{"formula": "NiB", "sg": "C2/c", "case": "Ga substituting for B, 1 in 16", "xc": "DFT (LDA)", "electronic DOS in a window of about ±0.4 eV centered on the Fermi energy [states/eV per atom]": 0.459}
{"formula": "In₆Au₄Ba", "sg": "P6̄m2", "case": "Ag replacing In (11-fold site), site fraction 1/18", "xc": "HISS", "electronic DOS in a window of about ±0.4 eV centered on the Fermi energy [states/eV per atom]": 0.303}
{"formula": "Cu₃Pt₂", "sg": "C2/m", "case": "neutral interstitial B, 30 atoms/cell", "xc": "hybrid DFT (HSE06)", "electronic DOS in a window of about ±0.4 eV centered on the Fermi energy [states/eV per atom]": 0.319}
{"formula": "Y₃LaCa₃Te₈", "sg": "R3̄m", "case": "neutral Ca vacancy, 30 atoms/cell", "xc": "hybrid DFT (HSE06)", "electronic DOS in a window of about ±0.4 eV centered on the Fermi energy [states/eV per atom]": 0.241}